Mg3Zn8Ga (Cm), neutral Zn vacancy (site 4 of 6), 36-atom cell, from the pure elements by GGA-PBEsol => formation enthalpy 0.41 eV
tin silicide (SnSi6) (Cm), Si_Sn^× (site 1 of 2), 42-atom supercell, Sn-rich conditions by vdW-DF2 (remark: doubtful: it includes the strain energy of another functional's geometry) => formation enthalpy -1.56 eV
copper indium hafnium oxide (CuInHf2O6) (R3), Vac_In^×, 40-atom simulation cell, with respect to the elemental phases by BEEF-vdW (remark: doubtful: it includes the strain energy of another functional's geometry) => formation enthalpy 3.67 eV
ordered Zr0.25Ti0.75Se2, Vac_Ti^× in a sheet, 36-atom simulation cell, with respect to the elemental phases by SCAN+rVV10 (remark: doubtful: it includes the strain energy of another functional's geometry) => formation enthalpy 6.28 eV
ordered Sn0.8Ge0.2Te (C2/m), Sn_Te^× (site 2 of 3), 30-atom simulation cell, with respect to the elemental phases by rSCAN (remark: doubtful: it includes the strain energy of another functional's geometry) => formation enthalpy 1.20 eV
BaTeI (C2/m), Vac_I^×, 30-atom simulation cell, with respect to the elemental phases by GGA-PBEsol => formation enthalpy 2.31 eV
potassium indium bromide (K3In2Br5) (I4/mmm), Vac_K^× (site 1 of 2), 30-atom simulation cell, with respect to the elemental phases by r2SCAN+rVV10 (remark: doubtful: it includes the strain energy of another functional's geometry) => formation enthalpy 3.65 eV
NaBH3 (P-1), B_i^×, 60-atom simulation cell, with respect to the elemental phases by HSE => formation enthalpy 3.11 eV
tin telluride (Sn2Te3) (R-3m), Vac_Te^× (3-fold site), 35-atom supercell, Sn-rich conditions by HSE (remark: doubtful: it includes the strain energy of another functional's geometry) => formation enthalpy 0.41 eV
Ru-Al compound RuAl12 (Im-3), Ru_Al^×, 26-atom supercell, Al-rich conditions by r2SCAN+rVV10+SOC (remark: doubtful: it includes the strain energy of another functional's geometry) => formation enthalpy 1.48 eV
Ba8IrO2 (P-1), neutral Ba vacancy (9-fold site), 33-atom cell, from the pure elements by vdW-DF (remark: doubtful: it includes the strain energy of another functional's geometry) => formation enthalpy 2.34 eV
tantalum phosphide (TaP) (I41md), N_i^×, 36-atom supercell, P-rich conditions by rev-vdW-DF2 (remark: doubtful: it includes the strain energy of another functional's geometry) => formation enthalpy 1.32 eV
Cd3Zn2S2Te3 (Cm), neutral H interstitial, 30-atom cell, from the pure elements by mBEEF (remark: doubtful: it includes the strain energy of another functional's geometry) => formation enthalpy 1.27 eV
Ca-Sn compound Ca3Sn (P63/mmc), Vac_Sn^×, 24-atom supercell, Sn-rich conditions by HSE (remark: doubtful: it includes the strain energy of another functional's geometry) => formation enthalpy 4.09 eV
HfWTi2O8 (C2), neutral Hf-on-Ti antisite, 36-atom cell, from the pure elements by HSE (remark: doubtful: it includes the strain energy of another functional's geometry) => formation enthalpy -1.15 eV
ZrWN2 (P-6m2), neutral W-on-Zr antisite, 32-atom cell, from the pure elements by r2SCAN+SOC (remark: doubtful: it includes the strain energy of another functional's geometry) => formation enthalpy 3.47 eV
platinum silver selenide (Pt2AgSe3) (P-3m1), Se_Pt^× (6-fold site), 36-atom simulation cell, with respect to the elemental phases by AM05 (remark: doubtful: it includes the strain energy of another functional's geometry) => formation enthalpy 0.56 eV
CrCuAl2 (P4/mmm), neutral Cu-on-Al antisite, 32-atom cell, from the pure elements by MACE-MPA-0 (machine-learned potential) => formation enthalpy 0.72 eV
Ir-Ni-Cu-Al compound Ir2NiCu2Al3 (Cmm2), N_i^×, 32-atom simulation cell, with respect to the elemental phases by TM (remark: doubtful: it includes the strain energy of another functional's geometry) => formation enthalpy 1.29 eV
barium aluminum phosphide (Ba5Al5P) (P-6m2), Vac_P^×, 44-atom simulation cell, with respect to the elemental phases by r2SCAN+SOC => formation enthalpy 2.87 eV
Fe-Co-Pd-Ni compound Fe3Co2Pd4Ni3 (Pmm2), Vac_Pd^× (site 2 of 4), 48-atom simulation cell, with respect to the elemental phases by r2SCAN+rVV10 (remark: doubtful: it includes the strain energy of another functional's geometry) => formation enthalpy 2.17 eV
HfNbTi3C5 (R3m), neutral Ti-on-Nb antisite, 40-atom cell, from the pure elements by r2SCAN+rVV10 => formation enthalpy -0.68 eV
Sn6GeSi5 (Pm), Si_Sn^× (site 5 of 6), 24-atom simulation cell, with respect to the elemental phases by optB88-vdW (remark: doubtful: it includes the strain energy of another functional's geometry) => formation enthalpy -0.16 eV
copper hafnium selenide (Cu2HfSe3) (P21/m), Cu_Hf^×, 24-atom simulation cell, with respect to the elemental phases by rVV10 => formation enthalpy 3.75 eV
La-In compound La5In3 (C2/c), Vac_In^× (next to 2 In and 8 La), 32-atom supercell, La-rich conditions by PET-OMAD-S (machine-learned potential) => formation enthalpy 0.51 eV
CaCuAl (I4/mmm), neutral Cu interstitial, 30-atom cell, from the pure elements by MS-PBEl (remark: doubtful: it includes the strain energy of another functional's geometry) => formation enthalpy 0.92 eV
Hf-Ir-Au-Al compound Hf3IrAu2Al3 (P31m), Hf_Au^×, 27-atom simulation cell, with respect to the elemental phases by r²SCAN => formation enthalpy 3.76 eV
Y2Pt3PdGe4 (P-4m2), neutral Ge vacancy (site 3 of 3), 30-atom cell, from the pure elements by r²SCAN => formation enthalpy 2.22 eV
Ta-Mo compound TaMo15 (Pm-3m), Vac_Mo^× (site 3 of 4), 32-atom supercell, Ta-rich conditions by HSE (remark: doubtful: it includes the strain energy of another functional's geometry) => formation enthalpy 4.13 eV
rubidium copper bromide (Rb2CuBr3) (Pnma), Vac_Br^× (site 2 of 3), 48-atom simulation cell, with respect to the elemental phases by LDA (remark: doubtful: it includes the strain energy of another functional's geometry) => formation enthalpy 4.29 eV
Mg-La-In compound Mg2La3In4 (C2/m), Vac_La^× (site 2 of 2), 36-atom simulation cell, with respect to the elemental phases by optPBE-vdW (remark: doubtful: it includes the strain energy of another functional's geometry) => formation enthalpy 2.27 eV
niobium molybdenum rhenium selenide (Nb2MoReSe8) (Pmm2), Re_Nb^× (site 2 of 2), 24-atom simulation cell, with respect to the elemental phases by LDA (remark: doubtful: it includes the strain energy of another functional's geometry) => formation enthalpy 1.17 eV